Simulation summary

## 6H-RuBaO3 (P63/mmc), manganese at the ruthenium position (site 2 of 2), substitution level 1/6
HSE results
remark: doubtful: the cells may be in different spin or electronic states, so their differences needn't come from the stated change
density of states within about 0.4 eV of the Fermi level: 0.130 states/eV per atom

## Pb4Cd3SnSe8 (Pm), neutral Se vacancy (site 8 of 8), 32-atom cell
BLYP results
calculated widest gap near the Fermi level: 0.315 eV
calculated gap between filled and empty levels: 0.315 eV

## Al2Ag3NiTi6 (I4mm)
EAM (force field) results
volume: 17 Å³/atom

## bridgmanite (MgSiO3) (Pnma), Cr substituting for Mg, 1 in 8
GGA-PBEsol results
lattice constant a: 4.952 Å
lattice constant b: 6.945 Å
lattice constant c: 4.793 Å
mean distance from the doped site to its 8 nearest neighbours: 2.232 Å
change in volume per atom: 0.662 %

## AlGaSeS (P-3m1), neutral gallium-on-aluminum antisite defect, vs. pure elements, 32 atoms/cell
r²SCAN+D3(BJ) results
formation energy: 0.3 eV

## 2H-WS2 (P63/mmc), zinc at the tungsten position, substitution level 1/8
DD-RSH-CAM results
largest spin moment on one atom: 0.359 μB

## Pt3TeSSe4 (P3), neutral tellurium-on-selenium antisite defect (site 2 of 2), 27-atom supercell
HSE results
density of states within about 0.4 eV of the Fermi level: 0.129 states/eV per atom

## Ni2Co, (0001)-oriented film, ~12 Å slab cut parallel to {111} of the cubic parent structure, with Pt occupying the outermost Ni sites
BLYP results
work function: 5.1 eV

## Tl5Cl3Br2 (C2/m), oxygen at the chlorine position (6-fold site), x_O = 16.7%
HSE12 results
remark: doubtful
calculated widest gap near the Fermi level: 1.656 eV

## Au3Pd4 (010) surface (Immm), 5.9 Å thick layer
GGA-PBEsol results
surface energy: 1.7 J/m2

## Ga2AsSb (P21), neutral antimony vacancy, vs. pure elements, 32 atoms/cell
DFT-LDA results
remark: doubtful: it includes the strain energy of another functional's geometry
formation energy: 0.8 eV

## HfTiCrSi2 (Cmmm)
optB86b-vdW results
remark: doubtful: it includes the strain energy of another functional's geometry
formation energy: -0.6 eV/atom

## Co2BaS3 (Cmcm), selenium at the sulfur position (4-fold site), substitution level 1/12
GGA-PBEsol results
remark: doubtful: it relaxed to a cell whose proportions differ from the given one's by over 8%
substitution energy: 0.6 eV

## Hf2Nb2CN3 (P2/m), (110) surface, 13.3 Å film
HISS results
work function: 3.7 eV

## CoRh2ScB (P4/mmm), neutral scandium-on-cobalt antisite defect, vs. pure elements, 30 atoms/cell
r²SCAN results
remark: doubtful
formation energy: 0.8 eV

## AlAg2La8 (110) surface (C2/m), 9.8 Å thick layer
PET-OMAD-S (machine-learned potential) results
surface energy: 0.8 J/m2

## Au3Ag2Sn3 (P63/mcm)
PET-MAD-S 1.6 (machine-learned potential) results
formation energy: 0.0 eV/atom

## Ti3NiAl6 (Amm2)
MACE-MPA-0 (machine-learned potential) results
remark: doubtful: the cell and its end members may not have kept one structure
energy of mixing from Ti2Al3 and Ni2Al3 in the I4/mmm structure: 45.04 meV/atom

## FeRb3O3 (C2/m), nickel at the iron position, substitution level 1/4
vdW-DF-cx results
net spin moment of the cell: 2 μB
largest spin moment on one atom: 3.624 μB

## Nb7TaN5 (Amm2), neutral niobium vacancy (site 3 of 4), 26-atom supercell
r²SCAN results
density of states within about 0.4 eV of the Fermi level: 0.461 states/eV per atom

## LaCaSe2 (P4/mmm), neutral calcium-on-lanthanum antisite defect, 32-atom supercell
r²SCAN+SOC results
density of states within about 0.4 eV of the Fermi level: 0.327 states/eV per atom

## chalcopyrite InCuSe2, chlorine at the selenium position, substitution level 1/16
AM05 results
remark: doubtful: it includes the strain energy of another functional's geometry
substitution energy: 0.8 eV

## Ga2ZnSiAs4 (I-42m)
HSE results
bulk modulus: 74 GPa

## Ni2IrGe (P4/mmm), neutral interstitial hydrogen, 32-atom supercell
r²SCAN results
density of states within about 0.4 eV of the Fermi level: 0.722 states/eV per atom

## PbC4O4 (I41/amd), neutral carbon vacancy (2-fold site), vs. pure elements, 36 atoms/cell
HSE results
formation energy: 1.8 eV

## HfMn (Fd-3m), Ti substituting for Hf, 1 in 12
GGA-PBEsol results
remark: doubtful
substitution energy: 0.0 eV

## SnMoNb6 (Pm-3), neutral niobium vacancy, 32-atom supercell
GGA-PBEsol results
density of states within about 0.4 eV of the Fermi level: 0.855 states/eV per atom

## Ga4Al2PAs5 (R3), N substituting for P, 1 in 4
vdW-DF3-opt1 results
remark: doubtful: it includes the strain energy of another functional's geometry
substitution energy: 0.9 eV

## TiNi2Ga (P4/mmm)
HSE results
density of states within about 0.2 eV of the Fermi level: 0.514 states/eV per atom
mean Fermi velocity: 3.668 10⁵ m/s

## AuLiP2 (Cc), copper at the gold position, substitution level 1/10
HSE results
calculated widest gap near the Fermi level: 0.710 eV
calculated gap between filled and empty levels: 0.710 eV

## CuGdO2, (11-20)-oriented film, film thickness ~7 Å, plane indexed on the ordered lattice, La replacing the outermost Gd atoms
HISS results
magnetic moment: 0.9 μB/atom

## Zn3Cd4MgS8 (Pm), mercury at the cadmium position (site 3 of 4), substitution level 1/8
DFT-LDA results
remark: doubtful: it includes the strain energy of another functional's geometry
substitution energy: 0.8 eV